{"formula": "perovskite BaTiO3 with 1 Cd for Ba in 8 formula units", "case": "stress-free, space group Cm", "xc": "r2SCAN+rVV10", "remark": "not checked against measurements; functionals give different space groups", "effective coordination number of Cd": 7, "maximum displacement of cadmium atoms from their ideal sites [Å]": 0.58, "mean bond distance around Ti [Å]": 1.947, "d_min of Ti bonds [Å]": 1.818, "effective coordination number of Ti": 5.2, "maximum displacement of titanium atoms from their ideal sites [Å]": 0.24}